First-principles data

KMgH3(110) on CaIn2P2(10-10) was studied in r2SCAN+rVV10 with HSE06 band edges, where its valence offset (film less substrate) equals -3.07 eV and its conduction offset (film less substrate) equals -0.594 eV.
Bi2O2Se(112) on WSe2(0001) was studied in r2SCAN+rVV10 with HSE06 band edges, where its valence offset (film less substrate) equals -0.174 eV and its conduction offset (film less substrate) equals -0.641 eV.
Bi2OS2(001) on MnSe(100) was studied in r2SCAN+rVV10 with HSE06 band edges, where its valence offset (film less substrate) equals -0.915 eV and its conduction offset (film less substrate) equals -2.17 eV.
rhombohedral GeTe(11-20) on trigonal SiO2(01-11), fit 3 was studied in r2SCAN+rVV10 with HSE06 band edges, where its valence offset (film less substrate) equals 4.49 eV and its conduction offset (film less substrate) equals -2.67 eV.
Within r2SCAN+rVV10 with HSE06 band edges, Pbcn Rh2O3(100) on R-3c Ga2O3(01-12) is found to have a valence offset (film less substrate) of 1.64 eV and a conduction offset (film less substrate) of -0.433 eV.
Within r2SCAN+rVV10 with HSE06 band edges, R-3m AgScO2(0001) on Fdd2 PdF4(110) is found to have a valence offset (film less substrate) of 1.61 eV and a conduction offset (film less substrate) of 2.18 eV.
Within r2SCAN+rVV10 with HSE06 band edges, NdPO4(010) on CaF2(111) (remark: 4f levels left out) is found to have a valence offset (film less substrate) of 2.17 eV and a conduction offset (film less substrate) of 0.190 eV.
CaO(100) on rhombohedral GeTe(11-20) was studied in r2SCAN+rVV10 with HSE06 band edges, where its valence offset (film less substrate) equals -2.11 eV and its conduction offset (film less substrate) equals 2.49 eV.
CuBr(110) on cubic ZrO2(110) was studied in r2SCAN+rVV10 with HSE06 band edges, where its valence offset (film less substrate) equals 2.34 eV and its conduction offset (film less substrate) equals -0.464 eV.
Pnma LaFeO3(100) on R-3c LaAlO3(10-14) was studied in r2SCAN+rVV10 with HSE06 band edges, where its valence offset (film less substrate) equals 0.554 eV and its conduction offset (film less substrate) equals -1.03 eV.
Within r2SCAN+rVV10 with HSE06 band edges, MgO(100) on cubic CsPbBr3(100) is found to have a valence offset (film less substrate) of -1.11 eV and a conduction offset (film less substrate) of 4.56 eV.
Within r2SCAN+rVV10 with HSE06 band edges, Bi2Te2Se(0001) on InP(111)B is found to have a valence offset (film less substrate) of -0.609 eV and a conduction offset (film less substrate) of -1.69 eV.
Pm-3m Ca3PN(100) on Fm-3m SnTe(100), fit 3 was studied in r2SCAN+rVV10 with HSE06 band edges, where its valence offset (film less substrate) equals -0.0773 eV and its conduction offset (film less substrate) equals 1.29 eV.
tetragonal ZrO2(001) on RuAl2(101) was studied in r2SCAN+rVV10 with HSE06 band edges, where its valence offset (film less substrate) equals -4.75 eV and its conduction offset (film less substrate) equals 0.350 eV.
Within r2SCAN+rVV10 with HSE06 band edges, monoclinic HfO2(11-1) on GdTaO4(11-1) (remark: 4f levels left out) is found to have a valence offset (film less substrate) of 0.568 eV and a conduction offset (film less substrate) of 0.630 eV.
Within r2SCAN+rVV10 with HSE06 band edges, Fm-3m BaF2(111) on Pnma GeSe(001) is found to have a valence offset (film less substrate) of -4.24 eV and a conduction offset (film less substrate) of 3.27 eV.
AcOBr(001) on Si(100) was studied in r2SCAN+rVV10 with HSE06 band edges, where its valence offset (film less substrate) equals -2.78 eV and its conduction offset (film less substrate) equals 1.29 eV.
Within r2SCAN+rVV10 with HSE06 band edges, Ca3BiN(100) on Sr4P2O(001) is found to have a valence offset (film less substrate) of 1.95 eV and a conduction offset (film less substrate) of 0.754 eV.
Within r2SCAN+rVV10 with HSE06 band edges, Th3N4(0001) on SrTiO3(100) is found to have a valence offset (film less substrate) of 1.67 eV and a conduction offset (film less substrate) of 0.567 eV.
Within r2SCAN+rVV10 with HSE06 band edges, P-3m1 CaMg2N2(0001) on R-3 CaSnF6(01-12) is found to have a valence offset (film less substrate) of 6.03 eV and a conduction offset (film less substrate) of 1.36 eV.
cubic ZnS(110) on rhombohedral LaAlO3(10-14) was studied in r2SCAN+rVV10 with HSE06 band edges, where its valence offset (film less substrate) equals 1.94 eV and its conduction offset (film less substrate) equals 0.103 eV.
HfSe2(0001) on ZnSb(001) was studied in r2SCAN+rVV10 with HSE06 band edges, where its valence offset (film less substrate) equals -0.620 eV.
Within r2SCAN+rVV10 with HSE06 band edges, AlGa3N4(010) [wurtzite (11-20)] on Ba2MgWO6(111) is found to have a valence offset (film less substrate) of 1.20 eV and a conduction offset (film less substrate) of 0.642 eV.
CaS(100) on LiOH(001) was studied in r2SCAN+rVV10 with HSE06 band edges, where its valence offset (film less substrate) equals 2.16 eV and its conduction offset (film less substrate) equals -0.631 eV.